Calculated properties

compound	symmetry	case	method	remark	result
Ge(111), with one H on each top Ge atom	-	etch step (*Ge)GeH2(OH) → *GeH + GeH(OH)(g) (GeH(OH) leaving), 1.25 nm² cell	transition-state theory on rev-vdW-DF2//r²SCAN+rVV10	r2SCAN+rVV10 missed its lab check on barriers	base-10 logarithm of the rate constant k (s⁻¹) for crossing the activation barrier at 25 °C -9.7; base-10 logarithm of the rate constant k (s⁻¹) for crossing the activation barrier at 250 °C 0.6; base-10 logarithm of the rate constant k (s⁻¹) for crossing the activation barrier at 600 °C 6.1
α-quartz SiO2	P3221	C on Si's site next to Ge on Si's site, net spin 1 μB at charge -1 and 0 μB at charge -2	DFT-HSE06	one charge is never the lowest (negative U); the same atoms are lower as another defect; such values missed their lab check	lattice relaxation energy in charge state -1, starting from the relaxed structure of charge state -2 1.80 eV; HR factor, q = -1, starting at the q = -2 geometry 56; accepting-mode phonon energy ħΩ for charge state -1, along the -1/-2 configuration coordinate 27 meV; lattice relaxation energy in charge state -2, starting from the relaxed structure of charge state -1 1.90 eV; HR factor, q = -2, starting at the q = -1 geometry 62; accepting-mode phonon energy ħΩ for charge state -2, along the -1/-2 configuration coordinate 26 meV
H migration at Pd(111) (toward the bulk)	-	surface → subsurface (0–2.15 Å) step for the most weakly bound of 15.1 H nm⁻² (9/cell), between the most stable sites of each, other adatoms on the surface, no tunneling	r²SCAN+rVV10 + harmonic transition-state theory on rescaled rev-vdW-DF2 geometries and vibrations	not checked against measurements	log₁₀ k (T = 200 °C, k in s⁻¹) 7.5; log₁₀ k (T = 300 °C, k in s⁻¹) 8.5; log₁₀ k (T = 400 °C, k in s⁻¹) 9.2
the gas-phase abstraction Ru(CH2CHCHCH2)(PhEt) + Br → Ru(cyclo[C(CHCH3)CHCHCHCHCH])(CH2CHCHCH2) + HBr	-	PhEt: ethylbenzene	transition-state theory with Eckart tunneling on PBE0-D3(BJ)//ωB97X-D3(BJ)	not checked against measurements; the pair may be trapped as a complex	log₁₀ of the second-order rate constant (cm³ molecule⁻¹ s⁻¹) in the infinite-pressure limit at 100 °C -9.6; log₁₀ of the second-order rate constant (cm³ molecule⁻¹ s⁻¹) in the infinite-pressure limit at 200 °C -9.5; log₁₀ of the second-order rate constant (cm³ molecule⁻¹ s⁻¹) in the infinite-pressure limit at 300 °C -9.6; log₁₀ of the second-order rate constant (cm³ molecule⁻¹ s⁻¹) in the infinite-pressure limit at 400 °C -9.7
beta-Ga2O3	No. 12	Ga-site W (WGa), on the octahedral Ga site, q = +2, 1 unpaired e⁻, free-carrier scattering neglected, N_d = 1×10²⁰ cm⁻³	r²SCAN + T-matrix and Boltzmann transport	this method missed its lab check on dopants that give free carriers; the defect's scattering is probably a little low; leaves out scattering by the defect's spin or reorientation	average rate of phonon scattering by defects at 1.5 THz 4.6 ns⁻¹; average rate of phonon scattering by defects at 2 THz 40 ns⁻¹; average rate of phonon scattering by defects at 3 THz 110 ns⁻¹; average rate of phonon scattering by defects at 4 THz 90 ns⁻¹; average rate of phonon scattering by defects at 6 THz 77 ns⁻¹
baddeleyite-type HfO2	-	complex of Hf-site Y and O-site N (YHf–NO), charge -1, spin 1/2, on the O site with 4 Hf at a mean 2.20 Å, about C1 symmetry, nucleus: O with 2 Hf at 2.00 to 2.08 Å and 1 Y at 2.16 Å, 2.67 Å from the atom with the most spin	DFT-HSE06	this charge is never the stable one	¹⁷O Fermi contact term -7.25 MHz; ¹⁷O anisotropic HFCC A_aniso (A∥ = A_iso + 2A_aniso) -4.39 MHz; nuclear quadrupole coupling constant of ¹⁷O -1.05 MHz; asymmetry of the EFG tensor 0.18; integrated spin magnetization in the atom's Voronoi volume 0.024 electrons; local s-channel spin population (PAW-sphere projection) 0.001 electrons
second intermediate in the aqueous cleavage of the Si-Si bond of SiH(OH)2-SiH3 (a cluster model of silicon) by water (helped by NH3)	-	3 further explicit waters, etchant at 1 mol/L, associative path; at this point: adduct	B3LYP-D4/C-PCM	-	Si–Si distance to the leaving group 2.372 Å
BeO (wurtzite), Mg content 25% of cation sites	-	stress-free, one Be36Mg12O48 SQS, homogeneous ferroelectric reversal along the path through the layered-hexagonal nonpolar reference	DFT (LDA)	the same calculation in r2SCAN+rVV10 missed its lab check; real films switch at far lower fields	intrinsic switching field from the maximum slope of the energy path, forward 40.4 MV/cm; backward intrinsic coercive field (maximum-slope estimate from the switching path) 38.3 MV/cm
corundum (Al2O3)	-	complex of Al-site Si and Al-site C (SiAl–CAl), charge -1, spin 1/2, about C1 symmetry, nucleus: Al with 6 O at 1.81 to 2.07 Å, 2.82 Å from the atom with the most spin	DFT-HSE06	the isotropic part lacks core polarization	isotropic ²⁷Al HFCC 19.4 MHz; ²⁷Al anisotropic hyperfine constant b (A∥ = a + 2b) 1.67 MHz
Mg substituted at the Ru position in non-crystalline Ru50Ti50	-	mean across local environments, one per site	DFT-r2SCAN	this method missed its lab check; a learned potential made the glass; only 2 sites gave a value; sites were chosen for an easy hop of the host's atom	vacancy-hop activation energy relative to Ru self-diffusion (migration barrier difference minus binding energy) -0.08 eV
amorphous In-Zn oxide (In:Zn = 1:1)	-	In atom (bonded to 4 O; to 6 O without the defect; 2.72 Å from the defect) at an O vacancy (charge +2; the missing O was bonded to 4 In; nearest metals In at 2.3 Å, In at 2.5 Å, In at 2.7 Å, In at 2.8 Å and Zn at 3.1 Å)	DFT-r2SCAN	such values missed their lab check, which had only other elements; a learned potential made the glass; includes a lasting rearrangement of the glass	¹¹⁵In quadrupole coupling C_Q (eQV_zz/h) 286 MHz; asymmetry η_Q of the quadrupole coupling tensor 0.42
AlCpCl2 adsorbed on Al-terminated NiAl(100)	-	-	rev-vdW-DF2	this method missed its lab check; an adsorbate's ring lies on the surface, and has nearly left its metal; some starts fell apart, so it may be short-lived	adsorption energy (negative values indicate binding) -3.23 eV; ΔE_form (ref. Al(s), CH4(g), HCl(g), H2(g)) 0.42 eV
amorphous InZnO_x (In/Zn = 1/3)	-	O atom (bonded to 4 Zn; 3.76 Å from the defect) at an O vacancy (charge +2; the missing O was bonded to 4 Zn; nearest metals Zn at 2.2 Å, Zn at 2.4 Å, Zn at 2.5 Å, Zn at 2.8 Å and Zn at 3.5 Å)	HSE06 on r²SCAN geometries	such values missed their lab check; a learned potential made the glass	¹⁷O quadrupolar coupling constant C_Q 2.06 MHz
Rh(cod)* → Rh(cyclo[CCH2CH2CHCHCH2CH2CH])* + H* on Rh(100)	-	cod: 1,5-cyclooctadiene	harmonic transition-state theory on RPBE//rev-vdW-DF2	-	log10 k_fwd (s⁻¹) at 200 °C 3.8; log10 k_fwd (s⁻¹) at 300 °C 5.2; log10 k_fwd (s⁻¹) at 400 °C 6.2; log₁₀(k_−1/s⁻¹), reverse step, per site with θ = 1 for each reacting adsorbate, T = 300 °C 7.7
oxidation of the Si-Si bond of Si(OH)-Si by H2O2 with NH3 in water, at a corner of a ten-atom silicon cage capped with H as on a (111) face (cluster model)	-	stepwise oxidation mechanism, with 3 additional explicit waters, etchant as a preformed complex at 1 M	LC-ωPBE-D3(BJ)/SMD//B3LYP-D4	this method missed its lab check; no saddle was found, so a constrained structure stands in for it; in ωB97M-V/SMD it lies below a neighboring minimum, so is no barrier from that side	Gibbs energy change from the separated reactants to transition state 2 (Si–Si bond scission) at 25 °C 71.3 kJ/mol
reaction Ru(cymene)(chd)* → Ru(cymene)* + chd* on Ru(0001) precovered with 5.7 CO per nm²	-	1.59 nm² cell, chd: 1,3-cyclohexadiene, cymene: p-cymene	r²SCAN+rVV10//rev-vdW-DF2	the same calculation in rev-vdW-DF2 missed its lab check on clean surfaces' barriers; the barrier may be too high, as the path starts above the reactants' lowest state; the path may rise further; only an estimate, as no saddle converged	barrier height from the adsorbed reactant to the transition state 1.72 eV
hydroxylated monoclinic ZrO2(-111) surface (4.5 bridging OH/nm²)	-	F atom (in CF; bonded to C) of reacted CF2 (split into CHFO (with OH from the slab, on Zr) and F (on Zr)), surface concentration Γ = 0.75 nm⁻²	r²SCAN+rVV10	other products may be lower	internuclear distance of the fluorine-carbon bond 1.32 Å; vertical distance above the highest heavy atom of the adsorbate-free surface 1.5 Å
amorphous Ga-Zn oxide (Ga:Zn = 5:1)	-	Ga atom (bonded to 4 O; to 5 O without the defect; 3.87 Å from the defect) at an O vacancy (charge +2; the missing O was bonded to 2 Ga and 1 Zn; nearest metals Ga at 1.8 Å, Zn at 2.4 Å, Ga at 2.5 Å, Ga at 3.2 Å and Ga at 3.5 Å)	DFT-r2SCAN	such values missed their lab check; a learned potential made the glass; the sign means little, as η is near 1	C_Q(⁷¹Ga) -24.9 MHz; asymmetry η_Q of the quadrupole coupling tensor 0.97
Rh at the Σ17 (530)[001] symmetric tilt grain boundary in bcc Mo	-	one solute atom per 0.87 nm²	DFT-r2SCAN	not checked against measurements	segregation energy to the free surface, referenced to a substitutional solute in bulk Mo, most favourable site on either fracture surface (negative favours segregation) -1.49 eV
intermediate of the gas-phase oxidative addition Ru(CH3)Cp(CO) + CH4 → RuH(CH3)2Cp(CO)	-	singlet state, after bond formation but before bond cleavage	ωB97X-D3(BJ)	-	r(C–H) of the scissile bond 1.14 Å; C–H Mayer BO (bond cleaved in the reaction) 0.81; r_Ru–C (bond formed during the reaction) 2.57 Å; Ru-C Mayer bond order (bond formed by the reaction) 0.24; r_Ru–H (bond formed during the reaction) 1.87 Å; Ru-H Mayer bond order (bond formed by the reaction) 0.18
reaction of HCl with AlCl2(H2O)–AsH2 (model compound for AlAs) that cleaves the Al–As linkage in aqueous solution	-	explicit solvation by 3 extra waters, 1 molar etchant in preassociated form, bond from metal to entering group formed first	ωB97M-V/SMD//B3LYP-D4	this method missed its lab check; the metal has fewer neighbors than in many solids, so may react far more easily than its film; the metal may hold too few waters; ωB97M-V's barriers on metals are below measured ones	gas-phase electronic term ΔE‡_gas of the Gibbs energy of activation at 25 °C 45.8 kJ/mol; implicit-solvent correction to the activation free energy at 25 °C 0.5 kJ/mol; ZPE contribution to ΔG‡ at 25 °C 0.3 kJ/mol; thermal enthalpy contribution to the Gibbs free energy of activation at 25 °C -1.2 kJ/mol; −TΔ‡S (25 °C) 2.1 kJ/mol
SiO2/4H-SiC(11-20) system with nitrogen incorporation	-	C atom (bonded to 1 C at 1.65 Å and 3 Si at 1.92 to 1.94 Å; bonded to the added C; 3.8 Å into the 4H-SiC from the interface) at C on Si's site (charge 0; 3.7 Å into the 4H-SiC from the interface) in a stack	HSE06 ΔSCF	atoms' shifts narrowly missed their lab check; one small model of the interface	ΔE_B(C 1s) relative to the same atom in the defect-free system 0.68 eV
gaseous MoCl4(thf)2	-	name: tetrachlorobis(tetrahydrofuran)molybdenum	r²SCAN-D4//ωB97X-D3(BJ)	the singlet is spin-contaminated, so the true gap is probably about twice this	ΔE(triplet → singlet) excluding zero-point energy 0.32 eV
gaseous In(PH3)	-	name: (phosphine)indium	binary-encounter-Bethe (BEB) theory on G0W0 levels//ωB97X-D3(BJ)	not checked against measurements	peak position of the electron-impact ionization cross section 54 eV